Calculated properties

compound; symmetry; method; result
W3Nb; R-3m; r²SCAN; rms Fermi velocity 8.64 10⁵ m/s
GaSn3Sb4; Pm-3m; r²SCAN; "rms Fermi velocity 11.12 10⁵ m/s; plasma frequency for light polarized along a 7.62 eV; plasma frequency along the b axis 7.62 eV; unscreened plasma frequency along c 7.62 eV"
Cu4Si; I4/m; r²SCAN; "rms Fermi velocity 9.64 10⁵ m/s; plasma frequency for light polarized along a 7.47 eV; plasma frequency along the b axis 7.47 eV; unscreened plasma frequency along c 7.23 eV"
Tm7S9; R-3; r²SCAN; "rms Fermi velocity 6.65 10⁵ m/s; ratio of the second-smallest to the smallest plasma frequency 2.3"
In2Pt3S2; R-3m; r²SCAN; "rms Fermi velocity 3.09 10⁵ m/s; plasma frequency for light polarized along a 1.85 eV; plasma frequency along the b axis 1.85 eV; unscreened plasma frequency along c 1.50 eV"
Ru2Y; Fd-3m; r²SCAN; "rms Fermi velocity 3.51 10⁵ m/s; plasma frequency for light polarized along a 3.88 eV; plasma frequency along the b axis 3.88 eV; unscreened plasma frequency along c 3.88 eV"
Al3Zn5Ag3; P3m1; r²SCAN; "rms Fermi velocity 9.80 10⁵ m/s; plasma frequency for light polarized along a 6.78 eV; plasma frequency along the b axis 6.78 eV; unscreened plasma frequency along c 6.02 eV"
GaGe; Cmcm; r²SCAN; "rms Fermi velocity 11.72 10⁵ m/s; plasma frequency for light polarized along a 6.04 eV; plasma frequency along the b axis 7.60 eV; unscreened plasma frequency along c 8.43 eV"
W3TaC4; P-6m2; r²SCAN; "rms Fermi velocity 4.80 10⁵ m/s; plasma frequency for light polarized along a 4.40 eV; plasma frequency along the b axis 4.40 eV; unscreened plasma frequency along c 3.90 eV"
IrAl4; C2/m; r²SCAN; "rms Fermi velocity 7.67 10⁵ m/s; plasma frequency for light polarized along a 2.92 eV; plasma frequency along the b axis 6.10 eV; unscreened plasma frequency along c 3.65 eV"
TaHfCa2O6; P21/c; r²SCAN; "rms Fermi velocity 1.77 10⁵ m/s; plasma frequency for light polarized along a 0.82 eV; plasma frequency along the b axis 1.09 eV; unscreened plasma frequency along c 1.01 eV"
Be3CuPd2; P4/mmm; r²SCAN; rms Fermi velocity 9.45 10⁵ m/s